Simulation summary

| formula | symmetry | method | ΔH$_f$ [eV per atom] |
|---|---|---|---|
| PtGeNiSi$_3$ | Pm | SevenNet-0 (machine-learned potential) | -0.3 |